HSE06 on r²SCAN geometries gives an O atom (bonded to 3 In and 1 Ga; 3.44 Å from the defect) at interstitial H (charge -1; as a hydroxyl; nearest metals Ga at 2.5 Å, In at 2.6 Å, Zn at 2.8 Å, Zn at 2.9 Å and In at 3.1 Å) in amorphous InGaZnO₄ (remark: such values missed their lab check; a learned potential made the glass; it may ionize in a larger cell; metals trap two of the electrons, and in HSE06 such forms are almost never as stable as charge +1) a nuclear quadrupole coupling constant C_Q of ¹⁷O of 2.88 MHz.
DFT (r2SCAN) predicts that an O atom (bonded to 2 Ga and 1 Zn; 2.61 Å from the defect) at interstitial H (charge -1; as a hydroxyl; nearest metals Zn at 2.6 Å, In at 2.6 Å, In at 2.7 Å, Ga at 3.0 Å and Ga at 3.1 Å) in amorphous indium gallium zinc oxide with an atomic ratio of In:Ga:Zn = 1:3:2 (remark: such values missed their lab check; a learned potential made the glass; metals trap two of the electrons, and in HSE06 such forms are almost never as stable as charge +1) has a nuclear quadrupole coupling constant C_Q of ¹⁷O of 5.23 MHz and an EFG tensor asymmetry of 0.08.
HSE06 on r²SCAN geometries predicts that an O atom (bonded to 2 In and 2 Zn at 1.98 to 2.20 Å) in amorphous In-Zn oxide (In:Zn = 1:3) (defect-free, quenched sample 2) (remark: such values missed their lab check; a learned potential made the glass) has a nuclear quadrupole coupling constant C_Q of ¹⁷O of 1.40 MHz.
LAK on r²SCAN geometries gives an O atom (bonded to 1 Ga and 2 Zn; to 1 Ga and 3 Zn without the defect; 3.48 Å from the defect) at an O vacancy (charge +2; the missing O was bonded to 1 Ga and 2 Zn; nearest metals Zn at 2.5 Å, Zn at 2.5 Å, Ga at 2.9 Å, Ga at 3.1 Å and Ga at 3.4 Å) in a-GaZnO (Ga:Zn = 1:2) (remark: such values missed their lab check; a learned potential made the glass; includes a lasting rearrangement of the glass) a nuclear quadrupole coupling constant C_Q of ¹⁷O of 3.11 MHz.
HSE06 on r²SCAN geometries gives an O atom (bonded to 4 Zn; 3.84 Å from the defect) at interstitial H (charge +1; as a hydroxyl; nearest metals Zn at 2.5 Å, Zn at 2.6 Å, Zn at 2.6 Å, Zn at 2.7 Å and Zn at 2.7 Å) in a-InZnO (In:Zn = 1:1) (remark: such values missed their lab check; a learned potential made the glass; the structure isn't a minimum in HSE06; includes a lasting rearrangement of the glass) a nuclear quadrupole coupling constant C_Q of ¹⁷O of 0.97 MHz.
DFT (r2SCAN) predicts that an O atom (bonded to 3 In and 1 Ga; 3.31 Å from the defect) at an O vacancy (charge +2; the missing O was bonded to 2 In, 1 Ga and 1 Zn; nearest metals Zn at 2.1 Å, In at 2.4 Å, Ga at 2.5 Å, In at 2.7 Å and Zn at 3.3 Å) in amorphous indium gallium zinc oxide with an atomic ratio of In:Ga:Zn = 3:1:1 (remark: such values missed their lab check; a learned potential made the glass; includes a lasting rearrangement of the glass) has a nuclear quadrupole coupling constant C_Q of ¹⁷O of -1.15 MHz and an EFG tensor asymmetry of 0.73.
LAK on r²SCAN geometries predicts that an O atom (bonded to 1 In and 3 Ga at 1.91 to 2.36 Å) in a-InGaO (In:Ga = 1:2) (sample 1, generated by quenching, no defect introduced) (remark: such values missed their lab check; a learned potential made the glass) has a nuclear quadrupole coupling constant C_Q of ¹⁷O of 4.69 MHz.
LAK on r²SCAN geometries gives an O atom (bonded to 3 Zn; to 4 Zn without the defect; 1.61 Å from the defect) at interstitial H (charge -1; as a hydroxyl; nearest metals Zn at 2.3 Å, Zn at 2.3 Å, Zn at 2.6 Å, Zn at 2.7 Å and Zn at 2.9 Å) in a-InZnO (In:Zn = 1:5) (remark: such values missed their lab check; a learned potential made the glass; it may ionize in a larger cell; metals trap two of the electrons, and in HSE06 such forms are almost never as stable as charge +1; the sign means little, as η is near 1) a nuclear quadrupole coupling constant C_Q of ¹⁷O of 3.23 MHz.
LAK on r²SCAN geometries gives an O atom (bonded to 1 Ga and 3 Zn; 3.83 Å from the defect) at interstitial H (charge +1; as a hydroxyl; nearest metals Ga at 2.5 Å, Zn at 2.5 Å, Zn at 2.5 Å, Zn at 2.6 Å and Zn at 2.9 Å) in amorphous indium gallium zinc oxide with an atomic ratio of In:Ga:Zn = 1:1:4 (remark: such values missed their lab check; a learned potential made the glass) a nuclear quadrupole coupling constant C_Q of ¹⁷O of 2.28 MHz.
HSE06 on r²SCAN geometries predicts that an O atom (bonded to 1 In, 1 Ga and 1 Zn; 3.44 Å from the defect) at an O vacancy holding one H (charge -1; as H on metal; the missing O was bonded to 1 In and 2 Ga; nearest metals Ga at 1.5 Å, In at 1.6 Å, Ga at 2.3 Å, Ga at 3.3 Å and Zn at 3.6 Å) in amorphous indium gallium zinc oxide with an atomic ratio of In:Ga:Zn = 1:4:1 (remark: such values missed their lab check; a learned potential made the glass; metals trap two of the electrons, and in HSE06 such forms are almost never as stable as charge +1) has a nuclear quadrupole coupling constant C_Q of ¹⁷O of 4.06 MHz.
DFT (r2SCAN) gives an O atom (bonded to 1 In, 1 Ga and 1 Zn; 2.41 Å from the defect) at an O vacancy holding two H (charge +2; as one H on metal and a hydroxyl; the missing O was bonded to 2 In, 1 Ga and 1 Zn; nearest metals Zn at 2.0 Å, Ga at 2.1 Å, In at 2.5 Å, In at 2.9 Å and Ga at 3.2 Å) in amorphous In-Ga-Zn oxide (In:Ga:Zn = 1:2:1) (remark: such values missed their lab check; a learned potential made the glass) a nuclear quadrupole coupling constant C_Q of ¹⁷O of 5.54 MHz and an EFG tensor asymmetry of 0.87.
DFT (r2SCAN) predicts that an O atom (bonded to 1 In, 1 Ga and 2 Zn at 1.84 to 2.48 Å) in amorphous In-Ga-Zn oxide (In:Ga:Zn = 3:1:2) (defect-free, quenched sample 4) (remark: such values missed their lab check; a learned potential made the glass) has a nuclear quadrupole coupling constant C_Q of ¹⁷O of 4.20 MHz and an EFG tensor asymmetry of 0.37.
DFT (r2SCAN) predicts that an O atom (bonded to 2 In and 2 Zn; 2.59 Å from the defect) at interstitial H (charge -1; as H on metal; nearest metals Zn at 1.6 Å, Zn at 2.0 Å, Ga at 2.5 Å, In at 3.2 Å and In at 3.2 Å) in amorphous indium gallium zinc oxide with an atomic ratio of In:Ga:Zn = 4:2:3 (remark: such values missed their lab check; a learned potential made the glass; usually not the lowest form at this charge; the sign means little, as η is near 1) has a nuclear quadrupole coupling constant C_Q of ¹⁷O of -1.77 MHz and an EFG tensor asymmetry of 0.91.
LAK on r²SCAN geometries gives an O atom (bonded to 3 In; 3.41 Å from the defect) at an O vacancy (charge +2; the missing O was bonded to 3 In and 1 Ga; nearest metals Ga at 1.9 Å, In at 2.3 Å, In at 2.5 Å, In at 2.5 Å and In at 3.4 Å) in amorphous In-Ga oxide (In:Ga = 3:1) (remark: such values missed their lab check; a learned potential made the glass; includes a lasting rearrangement of the glass) a nuclear quadrupole coupling constant C_Q of ¹⁷O of 5.74 MHz.
LAK on r²SCAN geometries gives an O atom (bonded to 1 In, 2 Ga and 1 Zn at 1.87 to 2.23 Å) in amorphous indium gallium zinc oxide with an atomic ratio of In:Ga:Zn = 4:1:1 (sample 1, generated by quenching, no defect introduced) (remark: such values missed their lab check; a learned potential made the glass) a nuclear quadrupole coupling constant C_Q of ¹⁷O of 3.07 MHz.
LAK on r²SCAN geometries predicts that an O atom (bonded to 4 Zn; 3.98 Å from the defect) at interstitial H (charge -1; as a hydroxyl; nearest metals Ga at 2.4 Å, Zn at 2.5 Å, Zn at 2.6 Å, Zn at 2.7 Å and Ga at 2.9 Å) in amorphous indium gallium zinc oxide with an atomic ratio of In:Ga:Zn = 1:3:6 (remark: such values missed their lab check; a learned potential made the glass; metals trap two of the electrons, and in HSE06 such forms are almost never as stable as charge +1; includes a lasting rearrangement of the glass; the sign means little, as η is near 1) has a nuclear quadrupole coupling constant C_Q of ¹⁷O of 1.56 MHz.